Calculated properties

compound	symmetry	system	theory	remark	result
bare ruthenium (0001) substrate	-	band of the antisymmetric C-H stretch of CH3 bonded to N (2 modes per cell) at the reacting site before the step SiMe3* → SiMe2* + Me* (earlier: SiMe3(NMe2) dissociates at its bond to NMe2), cell covering 1.0 square nanometres	rev-vdW-DF2	such values missed their lab check in r2SCAN+rVV10	ω$_{harm}$ (intensity-weighted mean) 2929 cm⁻¹
amorphous In-Ga-O with In:Ga = 1:5	-	Ga atom (bonded to 4 O; 2.06 Å from the defect) at an O vacancy (charge +2; the missing O was bonded to 1 In and 2 Ga; nearest metals Ga at 2.1 Å, In at 2.3 Å, Ga at 3.1 Å, Ga at 3.5 Å and In at 3.6 Å)	LAK on r²SCAN geometries	such values missed their lab check; a learned potential made the glass; the sign means little, as η is near 1	⁷¹Ga QCC (C_Q) -23.3 MHz
rhombohedral BaTiO3	R3m	interstitial Ru	DD-RSH-CAM	a lower state may be missing; less sure for a partly filled d or f shell; this method missed its lab check	charge-state transition level (0/+1) referenced to the VBM 4.09 eV; charge-state transition level (0/+1) under the CBM 1.10 eV
(110) NiF$_{2}$ surface	-	reaction Ni* + 2 F* + H(Me2amd)(g) → Ni vacancy + NiF(Me2amd)(g) + HF(g) (Me2amd = N,N'-dimethylacetamidinate) at a top Ni atom (originally bonded to 5 F), simulation cell with a 1.20 nm² cross-section parallel to the surface	HSE06-D3(BJ)//r²SCAN+rVV10	r2SCAN+rVV10 missed its lab check on which materials etch	energy of the overall reaction per atom removed 4.73 eV
In$_{2}$O$_{3}$ monolayer (α-In$_{2}$Se$_{3}$ prototype)	-	in a form with sixfold metals and the middle anion centred (AbCaB), on its own relaxed lattice	DFT-LDA	not checked against measurements	relative energy (polar phase set to zero) -362.59 meV per 5-atom cell
tetragonal hafnium silicate	I4$_{1}$/amd	Y incorporated on the Hf sublattice paired with Al incorporated on the Si sublattice, charge -1, spin 1/2, about Cs symmetry, nucleus: Si with 4 O at 1.62 to 1.63 Å, 3.49 Å from the atom with the most spin, mean of 2 alike	r²SCAN on HSE06 geometries	-	spin-up minus spin-down electron count in the atom's Voronoi cell -0.001 electrons
Al$_{2}$O$_{3}$/Si(001) interface	-	Al atom (bonded to 3 O at 1.73 to 1.88 Å and 1 Al at 2.81 Å; 1.5 Å from the defect's centre; 3.4 Å into the amorphous Al2O3 from the interface) at an O vacancy (charge 0; 4.3 Å into the amorphous Al2O3 from the interface) in a stack	HSE06 ΔSCF	atoms' shifts narrowly missed their lab check; one small model of the interface; the frozen core made Al's shifts 12% off in test molecules	Al 2p core-level shift relative to the same atom in the defect-free structure -0.67 eV
4H-silicon carbide	-	S incorporated on the C sublattice paired with B incorporated on the C sublattice, 4H polytype, charge +1, on the C site with 4 Si at 1.89 Å and the C site with 4 Si at 1.88 to 1.90 Å, atom: Si with 2 C at 1.85 Å, 1 B at 1.87 Å and 1 S at 2.20 Å, 1.9 Å from the defect	r²SCAN ΔSCF	such values missed their lab check; the frozen core may make Si's shifts 10 to 20% too large	Si 2p XPS chemical shift vs. the equivalent site in the defect-free crystal 0.16 eV; Si 2p XPS chemical shift vs. the mean of all silicon sites in the defect-free crystal 0.14 eV; Si 2p BE shift due to initial-state effects, relative to the same lattice site in the pristine bulk 0.25 eV; final-state term of the Si 2p CLS (referenced to the equivalent site in the defect-free bulk) -0.09 eV
hexagonal tantalum diboride	P6/mmm	interstitial Cr	PBEsol on r²SCAN geometries	not checked against measurements; it pushes an atom of B off its site	Cr defect formation energy (reference: elemental bulk Cr) 6.71 eV
cubic TiCo	Pm-3m	C bound to the Co vacancy, C adjacent to 2 Co and 4 Ti	r²SCAN+rVV10 on rescaled r²SCAN geometries	not checked against measurements; run without spin, though r2SCAN and PBEsol would make the crystal ferromagnetic; a site further from the vacancy may bind it more	interstitial C–vacancy binding energy without zero-point correction (positive = attractive) -0.05 eV; vacancy trap binding energy for the carbon interstitial (attraction positive, r2SCAN ZPVE included) -0.04 eV
galena (lead sulfide)	Fm-3m	Sb incorporated on the S sublattice, optimal growth conditions for doping, Sb at 0 eV and S at -1.26 eV on a chemical-potential scale where the pure elements are 0	r²SCAN+rVV10 with HSE06 band edges + a hydrogenic model with r²SCAN's band mass	not checked against measurements	E$_{f}$(q = 0, E$_{F}$ = E$_{VBM}$) 1.11 eV
amorphous In-Ga-Zn oxide (In:Ga:Zn = 4:1:1)	-	H atom (neighbours Zn at 1.75 Å (which has 3 O), In at 1.84 Å (5 O); nearest O at 2.51 and 2.82 Å) at interstitial H (charge -1; as H on metal; nearest metals Zn at 1.8 Å, In at 1.8 Å, Zn at 3.2 Å, Ga at 3.4 Å and Ga at 3.7 Å)	r2SCAN meta-GGA	such values missed their lab check, which had only other elements; a learned potential made the glass; usually not the lowest form at this charge; includes a lasting rearrangement of the glass	C_Q (e²qQ/h) of ²H 0.065 MHz; EFG tensor asymmetry 0.20
bare Ge(100), with buckled dimers (p(2×2))	-	one impact of a neutral 25 eV Ar atom, incident along the normal, on a line that passes 0.78 Å from Ge 3.0 Å below the top and 1.28 Å from Ge 4.4 Å below the top, slab at 0 K	r²SCAN molecular dynamics	one trajectory, not a mean	final E$_{k}$(remaining atoms) at t = 552 fs 3.15 eV; change in potential energy ΔU at the end of the trajectory, t = 552 fs 8.83 eV; cumulative energy removed by heat-bath damping at the end of the run (t = 552 fs) 6.66 eV
alpha-alumina	-	Zr incorporated on the Al sublattice paired with C incorporated on the O sublattice, energetically preferred configuration in each charge state	r2SCAN meta-GGA	not checked against measurements	relaxation volume of the defect with charge 0 15.7 Å³
one He atom + pristine 1L-MoTe$_{2}$ (1H phase, no substrate)	-	-	RPBE-D3(0) on r²SCAN+rVV10 geometries	r2SCAN+rVV10 missed its lab check on the few such cases measured	physisorption energy (negative if bound) -0.028 eV; energy change from the free gas to the well inside the opening 3.45 eV
Zn$_{2}$SnO$_{4}$ (P$_{4122}$) with 3.12% H substitution for O (1.5×10²¹ cm⁻³)	-	periodic dopant array (neutral), site among 3 Zn and 1 Sn, lattice not relaxed for doping (undoped r2SCAN), site symmetry 1, without SOC	LAK on r²SCAN geometries	not checked against measurements	scattering potential of the dopant for conduction electrons (product of cell volume and r.m.s. matrix element, wave vector change 0.81 Å⁻¹, 1.69 eV from the band edge) 170 eV Å³
amorphous In-Zn oxide (In:Zn = 1:5)	-	O atom (bonded to 4 Zn at 1.94 to 2.05 Å), defect-free, quenched sample 4	LAK on r²SCAN geometries	such values missed their lab check; a learned potential made the glass	¹⁷O quadrupole coupling C_Q (eQV_zz/h) 4.09 MHz
orthorhombic iridium monosilicide	Pnma	interstitial F diffusion, resting state: F_Si + kicked-out Si	PBEsol on rescaled r²SCAN geometries	not checked against measurements; one hop wasn't confirmed by a DFT saddle, so a barrier may be higher	E$_{m}$ (3D diffusion, without ZPE) 1.25 eV; activation energy for three-dimensional migration including r2SCAN zero-point energy 1.22 eV
cubic ordered In$_{0.25}$Al$_{0.75}$P	P-43m	Mg incorporated on the Al sublattice, alloy with ordered site occupancies	DD-RSH-CAM	-	r$_{min}$(Mg–P), charge state q = 0 2.47 Å; Mg off-site displacement, q = 0 0.08 Å
wurtzite AlN	P63mc	Y on Al's site next to interstitial N, charge -1, atom: Al with 5 N at 1.86 to 1.94 Å, 1.9 Å from the defect	HSE06 ΔSCF on r²SCAN geometries	such values missed their lab check, which had only other elements	Al 2p binding energy shift with respect to the pristine bulk -0.93 eV
initially clean Nb(110) after adsorption of 6.5 O atoms per nm²	-	simulation cell with a 0.92 nm² cross-section parallel to the surface	RPBE//r²SCAN+rVV10	r2SCAN+rVV10 missed its lab check on level shifts	surface work function 3.94 eV; shift in work function (ΔΦ) caused by the surface modification -0.45 eV
amorphous phase of Zr$_{2}$Al$_{2}$O$_{7}$	-	reaction Zr-O + H2 → Zr-H + H-O of one molecule with one Zr-O bond, one 2 Å bond screened for low product energy, nearest neighbours 6 O for the attacked Zr and 3 Zr for the leaving O, whose remaining bonds lie 103° and 126° from this one	transition-state theory on r²SCAN+rVV10	not checked against measurements; a learned potential made the glass; other bonds change too; may be several orders of magnitude too high; the search is unsure in glasses with a metal; the attacked bond doesn't fully break; no tunnelling or back reaction	log10(r/s⁻¹) for the per-bond rate r at 25 °C and an equilibrium gas pressure of 1 bar -14.8
cubic magnesium oxide	Fm-3m	interstitial H paired with Ga incorporated on the Mg sublattice, charge -1, spin 1/2, about C3v symmetry, nucleus: O with 6 Mg at 2.03 to 2.19 Å and 1 H at 2.09 Å, 3.7 Å from the atom with the most spin	r²SCAN on HSE06 geometries	this charge is never the stable one; in a test radical the isotropic part was over 25% off the all-electron value	¹⁷O A$_{iso}$ -23.5 MHz; uniaxial hyperfine constant b of the oxygen-17 nucleus (A∥ = a + 2b) -4.24 MHz
ZrF$_{3}$ adsorbed on Al-terminated D023-ZrAl$_{3}$(110)	-	-	detailed balance with unit sticking on r²SCAN+rVV10//rev-vdW-DF2	the same calculation in rev-vdW-DF2 missed its lab check on binding energies	log10(k$_{des}$/s⁻¹) at 200 °C -13.0; log10(k$_{des}$/s⁻¹) at 300 °C -7.6; log10(k$_{des}$/s⁻¹) at 400 °C -3.9